Computed values

| Formula | Method | Log10 of the gate leakage [A/cm²] |
|---|---|---|
| TiC electrode on a HfO2/SiO2 gate dielectric (2.1 nm/0.5 nm) with 3 oxygen-plane and 4 contact-plane vacancies and the second plane containing 3 nitrogen and 1 oxygen | Tsu-Esaki tunnelling with the PBEsol/HSE06 barrier and PBEsol band mass | -1.92 |
| HfN/HfO2 (1.8 nm)/SiO2 (0.7 nm) stack with 1 Zr in the cap plane, 3 vacancies in the oxygen plane and 4 vacancies in the contact plane | Tsu-Esaki tunnelling with the PBEsol/HSE06 barrier and PBEsol band mass | -1.54 |